First-principles data

cubic Y₂O₃, F_O-Ge_Y pair, ground-state structure at each charge state q / HSE06 (remark: its two charges lie on unlike sites or axes; not checked against measurements) / (0/2+) thermodynamic transition level above the valence band edge 3.33 eV / pressure coefficient of the (+2/0) charge transition level with respect to the valence band edge 43 meV/GPa / shift per unit pressure of the (+2/0) trap depth measured from the conduction band edge, E_C − E_T -14 meV/GPa
tetragonal SrTiO₃, Cr_Ti center, total magnetic moment 2 μB for q = 0 and 3 μB for q = -1 / HISS (remark: depends on the cell's size; may include a distortion of the host itself; this method missed its lab check) / (-/0) thermodynamic transition level above the valence band edge 1.38 eV / (-/0) thermodynamic transition level below the conduction band edge 2.68 eV
monoclinic Ga₂O₃, Ca_Ga-Zn_Ga pair, ground-state structure at each charge state q / r2SCAN (remark: the pair may not be bound; its two charges lie on unlike sites or axes; not checked against measurements) / (2-/-) thermodynamic transition level above the valence band edge 0.85 eV / pressure coefficient of the (-1/-2) charge transition level with respect to the valence band edge 6 meV/GPa / shift per unit pressure of the (-1/-2) trap depth measured from the conduction band edge, E_C − E_T 39 meV/GPa
ordered Hf₀.₅Zr₀.₅O₂ (#7), Ta_Hf center, total magnetic moment 0 μB for q = +1 and 1 μB for q = 0 / HISS (remark: this method missed its lab check) / (0/+) thermodynamic transition level above the valence band edge 5.17 eV / (0/+) thermodynamic transition level below the conduction band edge 1.33 eV
monoclinic HfO₂ (#14), In_Hf-N_O pair, ground-state structure at each charge state q / DD-r²SCAN (remark: not checked against measurements) / (3+/4+) thermodynamic transition level above the valence band edge 0.92 eV / pressure coefficient of the (+4/+3) charge transition level with respect to the valence band edge -20 meV/GPa / shift per unit pressure of the (+4/+3) trap depth measured from the conduction band edge, E_C − E_T 28 meV/GPa
hexagonal La₂O₃, Al_La-Ge_La pair, ground-state structure at each charge state q / r2SCAN (remark: its two charges lie on unlike sites or axes; not checked against measurements) / (3-/-) thermodynamic transition level above the valence band edge 3.75 eV
theta-Al₂O₃, Hf_Al-N_O pair, ground-state structure at each charge state q / DD-r²SCAN (remark: not checked against measurements) / (-/0) thermodynamic transition level above the valence band edge 7.41 eV / pressure coefficient of the (0/-1) charge transition level with respect to the valence band edge 8 meV/GPa / shift per unit pressure of the (0/-1) trap depth measured from the conduction band edge, E_C − E_T 37 meV/GPa
neighbouring Fe_W + O_Se defect pair in a free-standing 2H-WSe₂ monolayer / dielectric-dependent range-separated hybrid r²SCAN (remark: a charge is only barely stable; such values missed their lab check) / (2-/-) thermodynamic transition level above the valence band edge 2.45 eV / (2-/-) thermodynamic transition level below the conduction band edge 0.13 eV / ε(-1/-2) vs. vacuum -3.32 eV